SnAl5Sr4 (Amm2), on the lattice of Sr4Al5Ga | rMS-RPBEl | D(E) averaged from about 0.2 eV below to about 0.2 eV above EF 0.435 states/eV per atom